We ran rev-vdW-DF2 on MoO(OH)Br2* + H* → MoOBr2* + H2O* on Si-terminated Mo3Si(110) (remark: this method puts whole depositions too far uphill) and found that its reaction energy (each species adsorbed separately) is 0.25 eV.

We ran vdW-DF2 on atomic fluorine adsorbate on unpassivated IrO2(110) (adsorbate loading of 0.83 per nm²) (remark: the same calculation in r2SCAN+rVV10 missed its lab check; the thin slab distorts) and found that its adsorption energy (negative if bound) is -3.97 eV and its adsorption energy (against half a free F2 molecule) is -3.06 eV.

When the reaction Al(N(CH3)2)Cl2* → AlCl2* + N(CH3)2* on Al-terminated θ-CuAl2(001) is calculated with rev-vdW-DF2, the Al-N distance in the transition state (breaking bond) is 3.14 Å, the magnitude of the transition state's imaginary frequency (rigid slab) is 65 cm-1, the net Bader charge on the adsorbate in the transition state is -1.32 e and the zero-point correction to the forward barrier is -0.06 eV.

When the reaction O-H* + Hf(NEtMe)4 → O-Hf(NEtMe)3* + HNEtMe (Hf(NEtMe)4 = tetrakis(ethylmethylamido)hafnium) at a full inhibitor layer of butylphosphonic acid (bound by BuPO3H2 + OH* → PC4H10O3* + H2O; 3.4 per nm²), less one molecule per cell, on amorphous SiO2 film surface with an areal OH density of 4.1/nm² (A = 1.45 nm² per cell) is calculated with ωB97M-V//r²SCAN+rVV10 (remark: not checked against measurements; one patch of a glass that a learned potential made; the separated products may be too high; the slab has a lower form), the reaction energy (from the separated reactants to the separated products) is -1.34 eV.